formula & symmetry & method & remark & result & experiment \\
\hline
K2SiH2F4 & C2/m & r2SCAN shifted to the HSE06 gap & - & photon energy at which the direct absorption coefficient reaches 1 μm⁻¹ 8.19 eV; theoretical energy difference ΔE (absorption onset minus band gap) 0.00 eV; photon energy at which the direct absorption coefficient reaches 10 μm⁻¹ 8.48 eV; direct optical absorption coefficient α at λ = 589 nm 0.00 per μm; ideal solar cell efficiency η (thickness L = 0.5 μm, direct absorption) 0.0 % & - \\
Mg$_{3}$RhIn$_{3}$ & No. 194 & r2SCAN & metallic, and in good metals electrons carry most of the heat & B/G 2.17; v$_{l}$ 3.81 km s⁻¹; sound velocity v$_{T}$ (shear mode) 2.04 km s⁻¹; Debye velocity 2.27 km s⁻¹; Debye temperature 246 K; κ$_{ph}$,min 0.58 W/mK & - \\
TiFeAl2 & F-43m & r2SCAN & - & closest Fe–Al contact distance 2.61 Å; closest Ti–Al contact distance 2.61 Å; closest Ti–Fe contact distance 2.61 Å & - \\
Rb$_{3}$PaU$_{2}$As$_{6}$ & No. 12 & r2SCAN+rVV10 shifted to the HSE06 gap & - & refractive index extrapolated to infinite wavelength 3.15; electronic contribution to the dielectric constant 9.94; n at 589 nm 3.47; optical birefringence (λ → ∞) 0.818; optical anisotropy Δn (589 nm) 0.843; photon energy at which the direct absorption coefficient reaches 1 μm⁻¹ 1.48 eV & - \\
Sr$_{2}$LaAu$_{2}$ & No. 127 & r2SCAN & - & bulk resistivity times mean free path along the axis where the product is largest 26.1 ×10⁻¹⁶ Ω m² & - \\
Fe(SO4)2 & C2/m & r2SCAN+U+rVV10 & - & volume 12 Å³ per atom & - \\
V$_{2}$O$_{3}$F & No. 63 & r2SCAN+U & - & E_above_hull 3 meV per atom; density ρ 4.43 g cm⁻³ & V2O3F (rutile, P42/mnm): density 4.57 g/cm³ (X-ray density, X-ray cell) \\
RhSbS & Pca21 & r2SCAN & - & 11 component of the elastic stiffness tensor in Voigt notation 270 GPa; 12 component of the elastic stiffness tensor in Voigt notation 60.9 GPa; 13 component of the elastic stiffness tensor in Voigt notation 62.3 GPa; 22 component of the elastic stiffness tensor in Voigt notation 279 GPa; 23 component of the elastic stiffness tensor in Voigt notation 60.4 GPa; 33 component of the elastic stiffness tensor in Voigt notation 270 GPa & - \\
PdPt$_{2}$Sn$_{4}$ & No. 12 & r2SCAN & - & hyperbolic bandwidth 0.00 eV; average interband ε₂ between 800 and 2500 nm 42 & - \\
CuSc$_{2}$SeS$_{3}$ & No. 166 & r2SCAN & - & bulk resistivity times mean free path along the axis where the product is largest 29.0 ×10⁻¹⁶ Ω m² & - \\
scandium aluminate & No. 11 & r2SCAN & - & electron occupation of the 3d subshell per scandium atom 1.2; occupied Sc 3d band centre relative to the VBM -2.14 eV; electron occupation of the 3p subshell per aluminum atom 0.7; occupied Al 3p band centre relative to the VBM -3.26 eV; electron occupation of the 2p subshell per oxygen atom 5.1; occupied O 2p band centre relative to the VBM -1.95 eV & - \\
CaGeVO$_{5}$ & No. 15 & r2SCAN+U & elastically unstable & 11 component of the elastic stiffness tensor in Voigt notation 191 GPa; 12 component of the elastic stiffness tensor in Voigt notation 74.8 GPa; 13 component of the elastic stiffness tensor in Voigt notation 62.8 GPa; 22 component of the elastic stiffness tensor in Voigt notation 281 GPa; 23 component of the elastic stiffness tensor in Voigt notation 83.3 GPa; 33 component of the elastic stiffness tensor in Voigt notation 260 GPa & - \\
Pt$_{3}$B & No. 44 & r2SCAN & - & electron occupation of the 5d subshell per platinum atom 8.9; centre of gravity of the occupied Pt 5d states with respect to the Fermi energy -3.64 eV; electron occupation of the 2p subshell per boron atom 2.4; centre of gravity of the occupied B 2p states with respect to the Fermi energy -5.93 eV & - \\
Rb$_{3}$Mn$_{2}$Br$_{5}$Cl$_{2}$ & No. 139 & r2SCAN+U+rVV10 & - & energy offset ΔE to the next same-spin valence band 0.00 eV & - \\
Tl2PaBr4Cl2 & C2/m & r2SCAN+rVV10 & - & electron occupation of the 6s subshell per thallium atom 2.0; occupied Tl 6s band centre relative to the VBM -5.49 eV; electron occupation of the 6p subshell per thallium atom 0.7; electron occupation of the 6d subshell per protactinium atom 2.3; electron occupation of the 5f subshell per protactinium atom 1.8; occupied Pa 5f band centre relative to the VBM -1.48 eV & - \\
Mn3Co2RuAs3 & Amm2 & r2SCAN & - & average Bader volume of Mn 10.9 Å3; average Bader volume of Co 11.8 Å3; average Bader volume of Ru 16.3 Å3; average Bader volume of As 16.9 Å3 & - \\